Computed values

hydroxylated MgO(111) surface with 13.1 bridging OH groups per nm², surface Mg atom (bonded to 5 O, and to F of the adsorbate; 1.1 Å below the adsorbate-free surface's top heavy atom; one of 3 alike) beside reacted HF (split into F (on Mg) and H2O (with OH from the slab, with no bond to the surface)), adsorption density 1.09 nm⁻² by r²SCAN+rVV10 (remark: other products may be lower) → minimum Mg–O bond length 2.00 angstrom, max. Mg-O bond distance 2.08 angstrom, d(Mg–F_ads) 2.03 angstrom